Computed values

formula, system, functional, minimum adsorbate–surface C–Ru distance [Å], minimum adsorbate–surface O–Ru distance [Å], longest intra-adsorbate C-C bond length [Å], d(C–O) in the adsorbate [Å]
acac adsorbed on Ru(0001), acac: acetylacetonate, rev-vdW-DF2, 2.16, 2.15, 1.51, 1.39